A freestanding sheet of PtS2 (180°-twisted bilayer, S-on-S stacking) was studied in HSE06@PBE, where its EA equals 4.47 eV.
A freestanding sheet of Bi2S3 (two stacked monolayers, same orientation, sulfur above deeper-lying sulfur) was studied in revPBE+D3(BJ), where its EA equals 5.17 eV.
Within PBE+D3(BJ), a freestanding sheet of Bi2Te3 (bilayer, one layer rotated by 180°, Te directly above Bi) (remark: doubtful) is found to have an EA of 4.37 eV.
Within RPBE+D3, a sheet of Bi2Te2S is found to have an EA of 4.34 eV.
Within PBE+D3, a freestanding sheet of SbGaSe2S (bilayer, one layer rotated by 180°, Se directly above Sb) (remark: doubtful) is found to have an EA of 4.86 eV.
Within r2SCAN+rVV10, a freestanding sheet of AlInCdS4 (remark: doubtful) is found to have an EA of 3.89 eV.
A freestanding sheet of ZnSnTe2 (180°-twisted bilayer, Te-on-Te stacking) was studied in PBEsol+D3 (remark: doubtful), where its EA equals 5.32 eV.
A freestanding sheet of BiAsSe2Te (parallel-stacked bilayer, Te on top of Se) was studied in PBE+D3(BJ) (remark: doubtful), where its EA equals 5.18 eV.
A freestanding sheet of GaS (180°-twisted bilayer, S-on-S stacking) was studied in revPBE+D3(BJ), where its EA equals 3.55 eV.
Within PBE+D3(BJ), a freestanding sheet of CuI (bilayer, one layer rotated by 180°, I at the hollow site) is found to have an EA of 2.81 eV.
A freestanding sheet of GaInSSe was studied in r2SCAN+D3(BJ) (remark: doubtful), where its EA equals 3.84 eV.
A sheet of WSSe (two layers, turned 180°, Se over a hollow) was studied in PBE+D3(BJ) (remark: doubtful), where its EA equals 4.62 eV.